Relaxed structures from a DFT study of CH3CH(CH3)OH adsorbed on Rh(111) precovered with 1.9 (Cp) per nm²

They can include metastable forms and reference structures, such as a clean host or a free molecule. Learned potentials proposed many of the starting structures, and made any amorphous part.

A slab (C18H23ORh100), relaxed in rev-vdW-DF2 with the first 50 atoms held:
142
Lattice="13.4753 0 0 -6.7377 11.67 0 0 0 25" pbc="T T F"
Rh 0 1.556 6
Rh 2.695 1.556 6
Rh 5.39 1.556 6
Rh 8.085 1.556 6
Rh 10.78 1.556 6
Rh -1.347 3.89 6
Rh 1.348 3.89 6
Rh 4.043 3.89 6
Rh 6.738 3.89 6
Rh 9.433 3.89 6
Rh -2.695 6.224 6
Rh 0 6.224 6
Rh 2.695 6.224 6
Rh 5.39 6.224 6
Rh 8.085 6.224 6
Rh -4.043 8.558 6
Rh -1.347 8.558 6
Rh 1.348 8.558 6
Rh 4.043 8.558 6
Rh 6.738 8.558 6
Rh -5.39 10.892 6
Rh -2.695 10.892 6
Rh 0 10.892 6
Rh 2.695 10.892 6
Rh 5.39 10.892 6
Rh 1.348 0.778 8.2
Rh 4.043 0.778 8.2
Rh 6.738 0.778 8.2
Rh 9.433 0.778 8.2
Rh 12.128 0.778 8.2
Rh 0 3.112 8.2
Rh 2.695 3.112 8.2
Rh 5.39 3.112 8.2
Rh 8.085 3.112 8.2
Rh 10.78 3.112 8.2
Rh -1.347 5.446 8.2
Rh 1.348 5.446 8.2
Rh 4.043 5.446 8.2
Rh 6.738 5.446 8.2
Rh 9.433 5.446 8.2
Rh -2.695 7.78 8.2
Rh 0 7.78 8.2
Rh 2.695 7.78 8.2
Rh 5.39 7.78 8.2
Rh 8.085 7.78 8.2
Rh -4.043 10.114 8.2
Rh -1.347 10.114 8.2
Rh 1.348 10.114 8.2
Rh 4.043 10.114 8.2
Rh 6.738 10.114 8.2
Rh 0.008 0 10.359
Rh 2.696 -0.001 10.37
Rh 8.082 0.012 10.374
Rh 10.78 0.013 10.375
Rh 1.361 2.336 10.377
Rh 4.03 2.328 10.378
Rh 6.742 2.317 10.379
Rh 9.434 2.331 10.372
Rh 12.124 2.324 10.382
Rh -0.008 4.675 10.381
Rh 2.691 4.676 10.362
Rh 5.392 4.66 10.354
Rh 8.093 4.66 10.359
Rh 10.777 4.66 10.361
Rh -4.036 7.008 10.353
Rh -1.333 6.993 10.372
Rh 1.345 7.003 10.372
Rh 4.032 6.999 10.363
Rh 6.737 7.009 10.368
Rh -5.394 9.343 10.381
Rh -2.686 9.346 10.379
Rh 0.012 9.333 10.37
Rh 2.678 9.341 10.378
Rh 5.387 9.335 10.366
Rh -1.358 11.663 10.374
Rh -0.014 1.56 12.509
Rh 5.401 1.569 12.508
Rh -1.339 3.899 12.512
Rh 1.351 3.877 12.51
Rh 4.045 3.911 12.521
Rh 6.711 3.91 12.508
Rh -2.707 6.216 12.518
Rh 5.39 6.213 12.517
Rh 8.092 6.221 12.512
Rh -4.036 8.521 12.507
Rh -1.362 8.562 12.505
Rh 4.059 8.574 12.507
Rh -0.002 10.895 12.509
Rh 2.695 10.88 12.509
Rh 5.397 10.891 12.512
Rh 9.428 3.91 12.602
Rh 2.711 6.224 12.605
Rh 6.743 8.546 12.581
Rh -5.401 10.889 12.591
Rh 2.693 1.575 12.706
Rh 8.067 1.559 12.705
Rh 10.794 1.554 12.703
Rh -0.012 6.208 12.702
Rh 1.353 8.574 12.705
Rh -2.688 10.878 12.696
C 9.431 3.347 14.641
C 2.21 6.521 14.643
C -4.918 11.159 14.636
C 2.001 0.953 14.703
C 8.692 1.091 14.737
C 10.17 1.091 14.737
C 3.406 1.255 14.735
C 8.25 2.459 14.703
C 10.611 2.458 14.702
C 0.86 5.921 14.7
C -0.124 6.969 14.732
C 2.002 7.986 14.705
C 0.592 8.261 14.731
H 5.529 8.953 14.71
C -3.561 10.578 14.695
C -2.595 11.643 14.732
O 6.436 8.633 14.94
H 5.852 6.633 14.994
H 8.111 0.261 15.145
H 10.754 0.263 15.14
H 1.221 1.621 15.072
H 3.835 2.173 15.14
H 7.281 2.803 15.071
H 11.579 2.8 15.072
H 0.688 4.908 15.068
H 8.32 6.823 15.087
H -1.134 6.861 15.132
H 2.762 8.671 15.084
H 0.146 9.173 15.133
H -3.377 9.566 15.06
H -1.586 11.553 15.14
H 9.432 4.297 15.187
H 3.034 6.058 15.2
H -5.745 10.669 15.161
C 6.318 7.381 15.676
C 7.727 6.941 16.012
H 7.708 5.975 16.538
H 4.43 7.925 16.608
H 8.223 7.686 16.655
C 5.438 7.59 16.897
H 5.329 6.645 17.452
H 5.879 8.341 17.569

A slab (C18H23ORh100), relaxed in rev-vdW-DF2 with the first 50 atoms held:
142
Lattice="13.4753 0 0 -6.7377 11.67 0 0 0 25" pbc="T T F"
Rh 0 1.556 6
Rh 2.695 1.556 6
Rh 5.39 1.556 6
Rh 8.085 1.556 6
Rh 10.78 1.556 6
Rh -1.347 3.89 6
Rh 1.348 3.89 6
Rh 4.043 3.89 6
Rh 6.738 3.89 6
Rh 9.433 3.89 6
Rh -2.695 6.224 6
Rh 0 6.224 6
Rh 2.695 6.224 6
Rh 5.39 6.224 6
Rh 8.085 6.224 6
Rh -4.043 8.558 6
Rh -1.347 8.558 6
Rh 1.348 8.558 6
Rh 4.043 8.558 6
Rh 6.738 8.558 6
Rh -5.39 10.892 6
Rh -2.695 10.892 6
Rh 0 10.892 6
Rh 2.695 10.892 6
Rh 5.39 10.892 6
Rh 1.348 0.778 8.2
Rh 4.043 0.778 8.2
Rh 6.738 0.778 8.2
Rh 9.433 0.778 8.2
Rh 12.128 0.778 8.2
Rh 0 3.112 8.2
Rh 2.695 3.112 8.2
Rh 5.39 3.112 8.2
Rh 8.085 3.112 8.2
Rh 10.78 3.112 8.2
Rh -1.347 5.446 8.2
Rh 1.348 5.446 8.2
Rh 4.043 5.446 8.2
Rh 6.738 5.446 8.2
Rh 9.433 5.446 8.2
Rh -2.695 7.78 8.2
Rh 0 7.78 8.2
Rh 2.695 7.78 8.2
Rh 5.39 7.78 8.2
Rh 8.085 7.78 8.2
Rh -4.043 10.114 8.2
Rh -1.347 10.114 8.2
Rh 1.348 10.114 8.2
Rh 4.043 10.114 8.2
Rh 6.738 10.114 8.2
Rh 0.008 0.001 10.354
Rh 2.712 0.003 10.375
Rh 8.076 0.012 10.381
Rh 10.774 0.018 10.367
Rh 1.346 2.347 10.376
Rh 4.043 2.345 10.372
Rh 6.746 2.323 10.372
Rh 9.431 2.333 10.373
Rh 12.116 2.329 10.371
Rh 0.004 4.656 10.377
Rh 2.696 4.665 10.373
Rh 5.384 4.655 10.379
Rh 8.092 4.664 10.363
Rh 10.776 4.67 10.369
Rh -4.038 7.008 10.361
Rh -1.34 7.01 10.383
Rh 1.352 6.993 10.36
Rh 4.035 6.993 10.363
Rh 6.735 7.005 10.372
Rh -5.38 9.331 10.373
Rh -2.691 9.334 10.37
Rh -0.011 9.331 10.377
Rh 2.691 9.343 10.352
Rh 5.396 9.335 10.368
Rh -1.359 11.666 10.372
Rh -0.011 1.538 12.519
Rh 2.691 1.539 12.505
Rh 5.391 1.557 12.511
Rh -1.335 3.891 12.508
Rh 6.726 3.899 12.509
Rh -2.697 6.2 12.513
Rh -0.009 6.231 12.509
Rh 5.41 6.234 12.502
Rh 8.088 6.218 12.52
Rh 1.366 8.552 12.516
Rh 4.032 8.565 12.518
Rh -5.416 10.912 12.505
Rh 0.011 10.897 12.508
Rh 2.696 10.858 12.507
Rh 5.397 10.893 12.514
Rh 9.431 3.91 12.611
Rh 2.701 6.242 12.611
Rh -4.047 8.545 12.588
Rh 6.738 8.55 12.576
Rh 10.792 1.548 12.703
Rh 8.07 1.551 12.705
Rh 1.329 3.884 12.701
Rh 4.055 3.888 12.704
Rh -1.333 8.544 12.698
Rh -2.702 10.904 12.697
C 9.429 3.341 14.645
C 2.705 5.651 14.647
C -3.562 8.815 14.632
C 8.686 1.085 14.736
C 10.164 1.083 14.737
C 10.608 2.449 14.705
C 8.247 2.454 14.703
C 1.926 3.405 14.73
C 3.404 3.38 14.73
C 3.87 4.739 14.707
C 1.51 4.782 14.701
C -2.198 8.251 14.699
C -1.244 9.325 14.732
H 6.054 9.626 14.712
C -3.399 10.282 14.693
C -1.996 10.598 14.731
O 6.621 8.847 14.933
H 5.108 7.426 14.986
H 8.105 0.255 15.142
H 10.746 0.252 15.139
H 3.972 2.538 15.129
H 1.33 2.583 15.129
H 7.28 2.798 15.074
H 11.577 2.787 15.076
H 0.546 5.139 15.068
H 4.844 5.053 15.085
H -2.001 7.243 15.069
H -0.233 9.243 15.133
H -4.191 10.937 15.061
H -1.58 11.52 15.141
H 9.431 4.288 15.196
H 2.714 6.596 15.203
H -4.393 8.339 15.158
H 7.316 6.364 15.363
C 5.825 7.891 15.694
C 6.792 6.842 16.208
H 4.373 9.359 16.353
H 6.25 6.063 16.766
C 5.06 8.616 16.788
H 7.536 7.296 16.881
H 4.457 7.901 17.368
H 5.751 9.128 17.475

A slab (C18H23ORh100), relaxed in rev-vdW-DF2 with the first 50 atoms held:
142
Lattice="13.4753 0 0 -6.7377 11.67 0 0 0 25" pbc="T T F"
Rh 0 1.556 6
Rh 2.695 1.556 6
Rh 5.39 1.556 6
Rh 8.085 1.556 6
Rh 10.78 1.556 6
Rh -1.347 3.89 6
Rh 1.348 3.89 6
Rh 4.043 3.89 6
Rh 6.738 3.89 6
Rh 9.433 3.89 6
Rh -2.695 6.224 6
Rh 0 6.224 6
Rh 2.695 6.224 6
Rh 5.39 6.224 6
Rh 8.085 6.224 6
Rh -4.043 8.558 6
Rh -1.347 8.558 6
Rh 1.348 8.558 6
Rh 4.043 8.558 6
Rh 6.738 8.558 6
Rh -5.39 10.892 6
Rh -2.695 10.892 6
Rh 0 10.892 6
Rh 2.695 10.892 6
Rh 5.39 10.892 6
Rh 1.348 0.778 8.2
Rh 4.043 0.778 8.2
Rh 6.738 0.778 8.2
Rh 9.433 0.778 8.2
Rh 12.128 0.778 8.2
Rh 0 3.112 8.2
Rh 2.695 3.112 8.2
Rh 5.39 3.112 8.2
Rh 8.085 3.112 8.2
Rh 10.78 3.112 8.2
Rh -1.347 5.446 8.2
Rh 1.348 5.446 8.2
Rh 4.043 5.446 8.2
Rh 6.738 5.446 8.2
Rh 9.433 5.446 8.2
Rh -2.695 7.78 8.2
Rh 0 7.78 8.2
Rh 2.695 7.78 8.2
Rh 5.39 7.78 8.2
Rh 8.085 7.78 8.2
Rh -4.043 10.114 8.2
Rh -1.347 10.114 8.2
Rh 1.348 10.114 8.2
Rh 4.043 10.114 8.2
Rh 6.738 10.114 8.2
Rh -4.038 7.006 10.349
Rh -0.001 0.001 10.375
Rh 2.692 0.002 10.374
Rh -1.327 2.324 10.374
Rh 1.337 2.338 10.392
Rh 4.033 2.341 10.378
Rh 6.733 2.333 10.35
Rh 9.442 2.325 10.357
Rh -2.681 4.666 10.358
Rh 0.015 4.671 10.366
Rh 2.693 4.667 10.377
Rh 5.373 4.662 10.374
Rh 8.081 4.665 10.352
Rh -1.337 7.015 10.381
Rh 1.358 7.004 10.393
Rh 4.025 6.998 10.373
Rh 6.726 7.006 10.359
Rh -5.388 9.348 10.365
Rh -2.68 9.331 10.368
Rh 0 9.335 10.377
Rh 2.684 9.33 10.363
Rh 5.381 9.346 10.377
Rh -1.34 11.663 10.369
Rh 1.336 11.657 10.371
Rh 4.05 11.657 10.374
Rh 2.721 1.541 12.502
Rh 5.41 1.57 12.513
Rh 8.09 1.571 12.512
Rh 10.754 1.577 12.507
Rh -1.357 3.898 12.52
Rh 6.755 3.894 12.526
Rh 9.435 3.898 12.528
Rh -2.717 6.214 12.525
Rh -0.034 6.208 12.503
Rh 5.418 6.24 12.508
Rh 8.087 6.228 12.517
Rh -4.054 8.537 12.514
Rh 6.736 8.524 12.511
Rh 4.03 8.566 12.517
Rh -2.715 10.899 12.505
Rh 2.701 10.908 12.507
Rh 1.337 3.895 12.61
Rh 1.351 8.576 12.604
Rh -5.382 10.871 12.598
Rh -0.005 1.555 12.707
Rh 4.063 3.879 12.69
Rh 2.697 6.239 12.695
Rh -1.369 8.549 12.701
Rh 0.001 10.926 12.7
Rh 5.372 10.87 12.698
C 1.88 4.162 14.644
C 0.838 8.885 14.642
C -5.893 11.104 14.637
C 0.682 0.9 14.701
C 12.757 1.222 14.741
H 7.255 2.62 14.715
C 3.251 3.604 14.698
H 9.1 3.963 14.702
C 4.201 4.682 14.724
C 2.044 5.628 14.699
C 3.445 5.949 14.725
C -0.524 8.302 14.7
C -1.491 9.366 14.725
C 0.649 10.351 14.703
C 6.216 10.543 14.695
C -0.757 10.647 14.727
C 5.267 11.621 14.737
H 1.47 1.545 15.085
H 3.472 2.604 15.077
H 5.22 4.589 15.102
H 1.259 6.274 15.086
H 3.864 6.875 15.122
H -0.726 7.3 15.084
H -2.501 9.268 15.124
H 6.016 9.533 15.058
H 1.421 11.022 15.084
H 4.255 11.542 15.137
H -1.188 11.568 15.123
H -1.135 2.144 15.151
H 1.068 3.7 15.217
H 1.656 8.434 15.217
H -5.08 10.619 15.19
O 7.196 3.39 15.335
C 8.53 3.805 15.664
H 7.932 5.876 15.7
H 9.312 1.8 15.874
C 8.424 5.145 16.362
C 9.255 2.732 16.46
H 9.424 5.527 16.614
H 10.284 3.051 16.693
H 7.836 5.052 17.289
H 8.726 2.525 17.404

A slab (C18H23ORh100), relaxed in rev-vdW-DF2 with the first 50 atoms held:
142
Lattice="13.4753 0 0 -6.7377 11.67 0 0 0 25" pbc="T T F"
Rh 0 1.556 6
Rh 2.695 1.556 6
Rh 5.39 1.556 6
Rh 8.085 1.556 6
Rh 10.78 1.556 6
Rh -1.347 3.89 6
Rh 1.348 3.89 6
Rh 4.043 3.89 6
Rh 6.738 3.89 6
Rh 9.433 3.89 6
Rh -2.695 6.224 6
Rh 0 6.224 6
Rh 2.695 6.224 6
Rh 5.39 6.224 6
Rh 8.085 6.224 6
Rh -4.043 8.558 6
Rh -1.347 8.558 6
Rh 1.348 8.558 6
Rh 4.043 8.558 6
Rh 6.738 8.558 6
Rh -5.39 10.892 6
Rh -2.695 10.892 6
Rh 0 10.892 6
Rh 2.695 10.892 6
Rh 5.39 10.892 6
Rh 1.348 0.778 8.2
Rh 4.043 0.778 8.2
Rh 6.738 0.778 8.2
Rh 9.433 0.778 8.2
Rh 12.128 0.778 8.2
Rh 0 3.112 8.2
Rh 2.695 3.112 8.2
Rh 5.39 3.112 8.2
Rh 8.085 3.112 8.2
Rh 10.78 3.112 8.2
Rh -1.347 5.446 8.2
Rh 1.348 5.446 8.2
Rh 4.043 5.446 8.2
Rh 6.738 5.446 8.2
Rh 9.433 5.446 8.2
Rh -2.695 7.78 8.2
Rh 0 7.78 8.2
Rh 2.695 7.78 8.2
Rh 5.39 7.78 8.2
Rh 8.085 7.78 8.2
Rh -4.043 10.114 8.2
Rh -1.347 10.114 8.2
Rh 1.348 10.114 8.2
Rh 4.043 10.114 8.2
Rh 6.738 10.114 8.2
Rh 0.009 0 10.359
Rh 2.696 -0.001 10.37
Rh 8.082 0.012 10.374
Rh 10.78 0.013 10.375
Rh 1.361 2.336 10.377
Rh 4.03 2.328 10.378
Rh 6.742 2.317 10.379
Rh 9.434 2.331 10.372
Rh 12.124 2.324 10.382
Rh -0.008 4.675 10.381
Rh 2.691 4.676 10.362
Rh 5.392 4.66 10.354
Rh 8.094 4.66 10.359
Rh 10.777 4.66 10.361
Rh -4.036 7.008 10.353
Rh -1.333 6.993 10.373
Rh 1.346 7.004 10.372
Rh 4.032 6.999 10.363
Rh 6.737 7.009 10.368
Rh -5.394 9.343 10.381
Rh -2.685 9.346 10.38
Rh 0.012 9.333 10.37
Rh 2.678 9.341 10.378
Rh 5.387 9.335 10.366
Rh -1.358 11.663 10.374
Rh -0.013 1.56 12.509
Rh 5.401 1.569 12.507
Rh -1.339 3.9 12.512
Rh 1.351 3.877 12.51
Rh 4.045 3.911 12.52
Rh 6.712 3.911 12.508
Rh -2.707 6.216 12.518
Rh 5.39 6.214 12.518
Rh 8.092 6.221 12.512
Rh -4.036 8.522 12.507
Rh -1.362 8.562 12.505
Rh 4.059 8.574 12.507
Rh -0.002 10.895 12.51
Rh 2.695 10.88 12.509
Rh 5.397 10.892 12.512
Rh 9.428 3.91 12.602
Rh 2.712 6.224 12.605
Rh 6.743 8.546 12.581
Rh -5.4 10.889 12.591
Rh 2.694 1.575 12.705
Rh 8.067 1.559 12.705
Rh 10.794 1.555 12.703
Rh -0.012 6.208 12.702
Rh 1.353 8.574 12.706
Rh -2.687 10.879 12.696
C 9.43 3.348 14.641
C 2.212 6.521 14.643
C -4.917 11.162 14.636
C 2.002 0.955 14.703
C 8.692 1.091 14.737
C 10.17 1.091 14.737
C 3.408 1.256 14.735
C 8.25 2.459 14.703
C 10.611 2.459 14.702
C 0.862 5.921 14.7
C -0.122 6.969 14.733
C 2.004 7.986 14.705
C 0.593 8.261 14.732
H 5.527 8.95 14.708
C -3.56 10.58 14.696
C -2.594 11.644 14.731
O 6.438 8.642 14.936
H 5.878 6.635 15.008
H 8.112 0.261 15.145
H 10.755 0.263 15.14
H 1.223 1.624 15.072
H 3.837 2.175 15.139
H 7.281 2.803 15.071
H 11.579 2.801 15.072
H 0.69 4.908 15.068
H -1.132 6.861 15.133
H 8.345 6.856 15.089
H 2.764 8.671 15.085
H 0.148 9.173 15.134
H -3.377 9.568 15.061
H -1.585 11.554 15.139
H 9.432 4.297 15.187
H 3.036 6.059 15.199
H -5.745 10.672 15.161
C 6.338 7.393 15.682
C 7.754 6.975 16.016
H 7.75 6.013 16.55
H 8.244 7.732 16.649
H 4.446 7.92 16.617
C 5.46 7.602 16.905
H 5.368 6.662 17.47
H 5.893 8.367 17.567
